Computed values

HISS predicts that carbon substituted for oxygen near the interface of amorphous Al2O3 with the (001) face of bixbyite In2O3 (6.2 Å into the bixbyite In2O3 from interface 1) (remark: one site in one model; one charge is only metastable; the defect moves or rebonds away from this site; includes a wider rearrangement of the stack; an unsure charge correction; its depth differs with its charge; the same calculation in HSE06 missed its lab check) has a +6/+5 thermodynamic transition level with respect to the VBM of bixbyite In2O3 of 3.77 eV.